{"formula": "NiLaI", "sg": "No. 164", "xc": "hybrid DFT (HSE06)", "calculated bandgap energy [eV]": 0.32}
{"formula": "LaInSnGe", "sg": "Pmmm", "xc": "DFT (r2SCAN)", "reflectivity at 450 nm [%]": 64, "reflectivity at 550 nm [%]": 67, "reflectivity at 633 nm [%]": 71, "reflectivity at 650 nm [%]": 72}
{"formula": "C₆H₆NO₅P", "sg": "No. 43", "xc": "r2SCAN+rVV10", "energy offset between the first and second valence bands [eV]": 0.00}
{"formula": "PtKCsS₂", "sg": "No. 44", "xc": "r2SCAN+rVV10 shifted to the HSE06 gap", "refractive index extrapolated to infinite wavelength": 2.29, "high-frequency relative permittivity": 5.25, "refractive index at a wavelength of 589 nm": 2.43, "long-wavelength Δn": 0.540, "birefringence value (Δn) at λ = 589 nm": 0.690, "E_onset (direct absorption, α = 1/μm) [eV]": 2.99}
{"formula": "ThLi₂Sb₂", "sg": "No. 164", "xc": "r2SCAN+rVV10", "electron DOS mass mde [m0]": 1.4, "electron effective density of states (Nc) at 300 K [cm^-3]": 4.3e+19, "energy separation to the next conduction band [eV]": 0.92, "mh* [m0]": 0.51, "hole DOS effective mass [m0]": 1.2, "NV (300 K) [cm^-3]": 3.1e+19}
{"formula": "BaMnF4", "sg": "I4/mcm", "experiment": "BaMnF4 (Cmc21): refractive index 1.499 (at 589 nm, middle principal value)", "xc": "r2SCAN+U shifted to the HSE06 gap", "refractive index extrapolated to infinite wavelength": 1.50, "high-frequency relative permittivity": 2.26, "refractive index at a wavelength of 589 nm": 1.51, "long-wavelength Δn": 0.004, "birefringence value (Δn) at λ = 589 nm": 0.004, "reciprocal dispersive power": 76}
{"formula": "MgSrBaS₃", "sg": "No. 62", "xc": "r2SCAN+rVV10", "E above hull [meV atom⁻¹]": 43, "crystal binding energy relative to isolated atoms [eV per atom]": 4.71, "mass density [g cm⁻³]": 3.72}
{"formula": "NpKF₆", "sg": "No. 166", "xc": "r2SCAN+U", "net magnetic moment μ [μ_B/atom]": 0.25}
{"formula": "V2W", "sg": "Fd-3m", "xc": "DFT (r2SCAN)", "nearest-neighbour V–V distance [Å]": 2.46, "minimum V–W interatomic distance [Å]": 2.89}
{"formula": "Ni₂SrGe", "sg": "No. 194", "xc": "DFT (r2SCAN)", "modulus of the nickel nuclear quadrupole coupling e²Qq/h [MHz]": 14.5, "highest Ni NQR frequency [MHz]": 7.26, "main component Vzz of the EFG tensor at Ge [×10²¹ V/m²]": 13.3, "Ge quadrupolar asymmetry parameter ηQ": 0.00, "modulus of the germanium nuclear quadrupole coupling e²Qq/h [MHz]": 63.0, "highest Ge NQR frequency [MHz]": 10.5}
{"formula": "RuFeHf₂", "sg": "No. 123", "xc": "DFT (r2SCAN)", "⟨V_Bader⟩(Hf) [Å³]": 13.4, "⟨V_Bader⟩(Fe) [Å³]": 16.8, "⟨V_Bader⟩(Ru) [Å³]": 21.3}
{"formula": "ZrLi₂K₂S₄", "sg": "No. 12", "xc": "DFT (r2SCAN)", "modulus of the lithium nuclear quadrupole coupling e²Qq/h [MHz]": 0.034, "highest Li NQR frequency [MHz]": 0.019, "main component Vzz of the EFG tensor at Zr [×10²¹ V/m²]": -4.47, "Zr quadrupolar asymmetry parameter ηQ": 0.60, "modulus of the zirconium nuclear quadrupole coupling e²Qq/h [MHz]": 19.0, "highest Zr NQR frequency [MHz]": 5.37}